Computed values

compound	space group	case	method	remark	result	experimental value
amorphous In2O3	-	In atom (bonded to 5 O; to 6 O without the defect; 2.37 Å from the defect) at an O vacancy (charge 0; the missing O was bonded to 4 In; nearest metals In at 1.6 Å, In at 1.8 Å, In at 2.4 Å, In at 2.5 Å and In at 3.7 Å)	DFT-r2SCAN	not checked against measurements; a learned potential made the glass; with the core hole its sign may differ	initial-state In 1s binding energy relative to the average for indium in the defect-free film 0.17 eV; initial-state In 1s core-level shift (CLS) from the same atom's binding energy in the pristine structure 0.43 eV	-
CO on the fluorinated (001) surface of monoclinic HfO2 carrying 7.6 bridging F atoms per nm²	-	adsorbed without dissociation, 0.95/nm²	r2SCAN+rVV10	one of several forms of this termination; the surface is metastable, as it has a lower form	net charge of the adsorbed species by Bader partitioning 0.04 e; adsorbate-induced shift of the vacuum level -0.32 eV	-
CO adsorbed on Ru(0001) with an N precoverage of 5.9 nm⁻²	-	periodic surface cell of 1.02 square nanometres	rev-vdW-DF2	this method missed its lab check on clean surfaces	Ead (negative = bound) -1.93 eV; E_ads − E_ads(clean surface), positive if weaker 0.10 eV	-
TiN	Fm-3m	randomly placed Ti vacancies, 5.8 per 100 lattice sites, or 12% of the Ti sites	DFT-PBEsol	-	root mean square deviation (RMSD) of atomic positions from the lattice sites 0.11 Å; largest principal strain against the perfect crystal at equal volume (in any cell, uncertain by up to 2 points) 0.2 %	-
the gas-phase dissociation SnH(CF3) → Sn(CF3) + H	-	-	B2GP-PLYP-D3(BJ)//ωB97X-D3(BJ)	not checked against measurements	bond strength (BDE, 0 K) 2.50 eV	-
gas-phase dissociation tBuBr⁺ (in loosely held pieces) → CH3CBr(CH2)CH3 + H⁺	-	parent molecule: tert-butyl bromide	ωB97M-V//ωB97X-D3(BJ)	not checked against measurements	dissociation energy at 0 K 8.32 eV	-
amorphous SiO2 with 4.1 OH/nm²	-	reaction C5H9O2* + H2O → tBuCOOH + OH* at a full inhibitor layer of pivalic acid (bound by tBuCOOH + OH* → C5H9O2* + H2O; 2.8 per nm²), 1.45 nm² periodic slab model	optB88-vdW//r2SCAN+rVV10	r2SCAN+rVV10 missed its lab check on layers' densities and losses; a higher saddle may lie on the way; one patch of a glass that a learned potential made; the slab has a lower form	activation barrier from the adsorbed state 0.85 eV; ETS − E(separated reactants) 0.30 eV	-
amorphous multicomponent oxide with In, Ga and Zn cations in a mole ratio of 5:1:3	-	Zn atom (bonded to 4 O; to 5 O without the defect; 3.63 Å from the defect) at interstitial H (charge -1; as a hydroxyl; nearest metals Zn at 2.6 Å, In at 2.6 Å, Zn at 3.0 Å, In at 3.0 Å and In at 3.2 Å)	HSE06 on r2SCAN geometries	such values missed their lab check; a learned potential made the glass; it may ionize in a larger cell; metals trap two of the electrons, and in HSE06 such forms are almost never as stable as charge +1; includes a lasting rearrangement of the glass	C_Q (e²qQ/h) of ⁶⁷Zn 29.2 MHz	-
Mo (110), bare	-	MoO2Cl2 adsorbed on a full inhibitor layer of trichloro(propyl)silane (bound by Si(nPr)Cl3 → SiC3H7* + 3 Cl*; 2.0 per nm²), 10 Pa gas pressure, 1.54 nm² cell	transition-state theory on rev-vdW-DF2//r2SCAN+rVV10	not checked against measurements; it binds more strongly between the inhibitors; rates may be too high at low temperature; with estimated vibrations	log10 of the equilibrium fractional coverage of the molecular (non-dissociated) precursor state at 400 °C, ignoring its reactions -9.5	-
diamond cubic silicon	Fd-3m	substitutional cobalt impurity (CoSi), total magnetic moment 2 μB for q = -1 and 3 μB for q = -2	DFT-r2SCAN	one charge would lose its carrier to a band; this method missed its lab check	ε(2−/1−) − Ev 0.86 eV; Ec − ε(2−/1−) -0.09 eV	Si (Fd-3m): defect level below the conduction band = 0.53 eV (for Co, acceptor, Co2- level)
bare amorphous InGaZnO4	-	Cl atom (bonded to In, and to Zn of the surface) of intact adsorbed InCl3, coverage 0.86 per nm²	r2SCAN ΔSCF on r2SCAN+rVV10 geometries	its lab check passed, but had no case like this; one small patch, and a learned potential made the glass	Cl 2p3/2 core-electron binding energy (CEBE) from the adsorbate-free substrate's vacuum level on a scale anchored to one measured line 204.75 eV	-
a-Si2N2O	-	one Kr atom, at the bottleneck of one cell, ring of 6 Si, 5 N and 1 O atoms, centered 1.72 Å from the nearest atom of the unperturbed glass, shortest Kr–Si distance 2.35 Å	r2SCAN+rVV10	a learned potential made the glass; bonds of the glass change	jump length across the barrier 6.3 Å; maximum net displacement of a glass atom in the jump over the barrier 0.3 Å; Em of that single hop from its higher-energy site (coarser settings) 4.41 eV; activation energy for that single hop out of the deeper well (coarser computational settings) 6.11 eV	-
near-interface Si dangling bond with Si-Ge, Si-O and Si-Si back bonds in the stack of SiO2 on Si0.5Ge0.5(001) biaxially strained to match Si	-	0.7 Å into the Si0.5Ge0.5 from interface 2, total charge 0, reaction: Si• + H2O → Si-OH + H	HISS	one path at one site in one model; the released atom ends up bonded, not free; not checked against measurements	EIS relative to neutral DB + H2O(g) 1.00 eV; transition-state energy relative to the isolated neutral dangling bond and gas-phase H2O 1.10 eV; energy of the final state with respect to the neutral dangling bond plus free H2O 0.11 eV	-
amorphous multicomponent oxide with In, Ga and Zn cations in a mole ratio of 1:3:6	-	Zn atom (bonded to 4 O; 3.95 Å from the defect) at an O vacancy (charge 0; the missing O was bonded to 2 Ga and 1 Zn; nearest metals Ga at 1.3 Å, Ga at 1.7 Å, Zn at 2.3 Å, Ga at 3.1 Å and Zn at 3.1 Å)	DFT-r2SCAN	such values missed their lab check; a learned potential made the glass	C_Q (e²qQ/h) of ⁶⁷Zn 20.7 MHz; EFG asymmetry parameter η 0.61	-
gaseous As(vinyl)⁺	-	doublet, cation of: vinylarsenic	ωB97X-D3(BJ)	-	zero-point energy correction 1.131 eV; minimum harmonic frequency ω_min 230 cm^-1; highest harmonic vibrational frequency 3250 cm^-1	-
gas-phase conversion of SiH(CH3)3 to SiHI(CH3)2 via protonolysis by HI with release of CH4	-	-	ωB97X-D3(BJ)	-	entropy change of the reaction at 298 K and 1 bar 3.3 J/(mol K); vibrational zero-point term in ΔrH 10.0 kJ mol⁻¹	-
a-In-Zn-O (cation ratio In:Zn = 1:3)	-	O atom (bonded to 1 In and 3 Zn; 3.67 Å from the defect) at interstitial H (charge -1; as a hydroxyl; nearest metals In at 2.4 Å, Zn at 2.5 Å, Zn at 2.6 Å, Zn at 2.8 Å and Zn at 2.9 Å)	LAK on r2SCAN geometries	such values missed their lab check; a learned potential made the glass; it may ionize in a larger cell; metals trap two of the electrons, and in HSE06 such forms are almost never as stable as charge +1; includes a lasting rearrangement of the glass	electric quadrupole coupling constant C_Q of the O-17 nucleus 2.61 MHz	-
freestanding anatase-phase (I41/amd) TiO2 nanosheet with (100) faces and 4 cation layers	-	pristine surface	one-shot HSE06 on r2SCAN+rVV10 orbitals and geometries	not checked against measurements; these methods wrongly put other TiO2 phases below rutile	E − E_bulk(rutile, P42/mnm) 259.5 meV per cation; bulk energy of the corresponding polymorph with respect to rutile (P42/mnm) -90.5 meV per cation	-
HfZrO4 (HZO)	P-1	magnesium incorporated on the zirconium sublattice (MgZr), alloy with an ordered atomic arrangement	DFT-HSE06	-	lower end of the stable charge-state range -2 e	-
S-decorated Σ5 (210)[001] symmetric tilt GB in face-centred cubic Ir	-	Ir-site substitution, solute areal density 3.03 nm⁻²	r2SCAN + Landauer transport	this method missed its lab check on pure metals' clean boundaries; the solute changed the boundary's structure; may not be converged	RA_doped − RA_clean 0.348 fΩ m²; Sharvin-corrected specific resistance 0.803 fΩ m²; electron reflection coefficient R (mean) 62.2 %; Landauer conductance per unit area 0.7743 ×10¹⁵ S/m²	-
MgCp2 adsorbed on β-Si3N4(0001) with 6.0 NH2 and 6.0 NH per nm²	-	adsorbed without dissociation, 0.67/nm²	ωB97M-V//r2SCAN+rVV10	not checked against measurements; partly dissociated, with a bond stretched by over 18%	energy of adsorption, negative when adsorption is favorable -0.81 eV	-
zirconium–ruthenium neutral-atom pair in isolation	-	energies in the center-of-mass system, collision at zero impact parameter, lowest state found	scalar-relativistic PBE0	not checked against measurements	closest-approach distance at 1000 eV 0.670 Å; closest-approach distance at 3000 eV 0.4751 Å	-
the reactant complex of the gas-phase reaction Zr(N(CH3)2)4 + HOSiH2OSiH2OH → Zr(OSiH2OSiH2OH)(N(CH3)2)3 + HN(CH3)2	-	singlet; second reactant: a molecular model of a pair of neighbouring silanols; surface modeled: silica	ωB97X-D3(BJ)	-	scissile Zr–N bond distance 2.09 Å; Mayer bond order of the reaction's scissile Zr–N bond 0.76; scissile H–O bond distance 0.99 Å; Mayer bond order of the reaction's scissile H–O bond 0.88; Zr-O internuclear distance for the bond formed in going from reactants to products 3.76 Å; MBO(Zr–O) for the bond formed during the reaction 0.00	-
substitutional Zn on an Hf site near the amorphous HfO2/amorphous In3GaZn2O8 interface	-	at a depth of 5.8 Å in amorphous HfO2 from interface 2, 6-fold coordinated by O	TASK	one site in one model; the same calculation in HSE06 missed its lab check	effective correlation energy U_eff at charge state -1 -0.02 eV	-
amorphous multicomponent oxide with In, Ga and Zn cations in a mole ratio of 3:1:1	-	O atom (neighbours In at 2.10 Å (which has 6 O), In at 2.12 Å (5 O), In at 2.14 Å (6 O)), pristine structure from quench run 3	HSE06 ΔSCF on r2SCAN geometries	not checked against measurements; a learned potential made the glass	O 1s core-level binding energy shift relative to the O average in the defect-free film -0.36 eV	-
HfO2:(Gd,Nb) in the polar Pca2₁ phase, on 6.25% and 6.25% of cation sites respectively	-	fully relaxed at zero stress, one Hf28Gd2Nb2O64 special quasirandom structure, uniform switching path that exchanges the polar and spacer layers	HSE06 on r2SCAN+rVV10 geometries	another path to the same state is lower; 4f levels left out	theoretical Eg (at the transition state) 5.07 eV	-
perovskite SrTiO3 with 1 Ti replaced by Al and 1 O by F in a supercell of 8 formula units	-	lowest-energy config. found, stress = 0, SG P1, pseudocubic a ≤ b ≤ c	DFT (LDA)	not checked against measurements; omits the quantum motion that keeps real SrTiO3 non-polar; includes local shifts around the defects	avg. Ti polar shift ∥ a 0.003 Å; polar displacement parallel to b averaged over titanium sites 0.004 Å; mean Ti polar displacement along the c axis 0.057 Å	-
α-quartz germanium dioxide	P3_121	oxygen-site vacancy (VO), minimum-energy configuration at every charge state	DFT-HSE06	not checked against measurements	relaxation volume at charge +2, Fermi level at the top of the valence band -18.8 Å^3; Ω_rel for q = +2 with EF at the conduction-band minimum -0.8 Å^3; change in formation energy per unit tensile biaxial strain in the (001) plane for charge state +2 with the Fermi level at the valence band maximum 112 meV/%; rate of change of the formation energy with uniaxial-stress tensile strain along [100], q = +2, Fermi energy at the valence band edge, lowest value over orientations -38 meV/%; maximum strain derivative of the defect formation energy over orientations, uniaxial tension along [100], charge state +2, Fermi level at the VBM 100 meV/%	-
stack of SiO2 on Si0.75Ge0.25(001) strained to Si	-	interface #2	TASK	one small model of the interface; the alloy is an ordered stand-in; the same calculation in HSE06 missed its lab check	valence band edge of Si0.75Ge0.25 relative to that of amorphous SiO2 4.13 eV; conduction-band discontinuity ΔEc, amorphous SiO2 minus Si0.75Ge0.25 3.53 eV	-
regular network Al-O bond near the interface of a-In3GaZn2O8 with an a-Al2O3 overlayer	-	0.0 Å into the amorphous Al2O3 from interface 1, total charge 0, reaction: among the atoms of Al-O + H2, a step that breaks In-O, In-O, Zn-O, O-Al, O-Al, Al-O and H-H and forms Ga-H, Ga-O, In-H, Zn-O, Zn-O, O-Al, O-H and Al-O	DFT-r2SCAN	one path at one site in one model; a more direct path may be much lower; may include a change elsewhere in the stack; not checked against measurements	transition-state energy, ETS, with the bare neutral site and H2 in the gas phase as the energy zero 3.21 eV	-
amorphous multicomponent oxide with In, Ga and Zn cations in a mole ratio of 2:1:1	-	O atom (bonded to 2 In, 1 Ga and 1 Zn; 2.84 Å from the defect) at an O vacancy (charge 0; the missing O was bonded to 2 In, 1 Ga and 1 Zn; nearest metals Ga at 1.7 Å, In at 2.0 Å, In at 2.2 Å, Zn at 2.2 Å and Zn at 3.1 Å)	DFT-r2SCAN	such values missed their lab check; a learned potential made the glass; it may ionize in a larger cell	electric quadrupole coupling constant C_Q of the O-17 nucleus -2.87 MHz; EFG asymmetry parameter η 0.39	-
outward migration of boron at Ta(110)	-	B_sub → B_ads at 1.6 atoms nm⁻², minimum-energy sites, subsurface site taken within the first 2.15 Å	BEEF-vdW on rescaled rev-vdW-DF2 geometries	not checked against measurements	overall barrier height excluding zero-point energy 1.07 eV	-